Compound; Symmetry; Case; Functional; Result
Cs2CdHgSb2; P-6m2; constrained to the Rb2CdHgSb2 lattice; DFT (r2SCAN); density of states within about 0.2 eV of the Fermi level 0.036 states/eV per atom
orthorhombic RuB2; -; -; HSE12; density of states within about 0.2 eV of the Fermi level 0.105 states/eV per atom
Mg4CuGa; I422; under biaxial strain of -1.5% in the (100) plane; DFT-PBEsol; "density of states within about 0.2 eV of the Fermi level 0.387 states/eV per atom; mean in-plane stress, positive in tension -0.827 GPa"
Nb2Te; P4/nmm; -; rVV10; density of states within about 0.2 eV of the Fermi level 0.814 states/eV per atom
NiAlGe; F-43m; at 8 GPa; N12; "density of states within about 0.2 eV of the Fermi level 0.307 states/eV per atom; mean Fermi velocity 9.690 10⁵ m/s"
RhGe2; Pnnm; -; r²SCAN+rVV10; density of states within about 0.2 eV of the Fermi level 0.339 states/eV per atom
MgSbS; Pmn2_1; -; GAM; density of states within about 0.2 eV of the Fermi level 0.332 states/eV per atom
CaGaIn5; P4/mmm; -; vdW-DF; density of states within about 0.2 eV of the Fermi level 0.403 states/eV per atom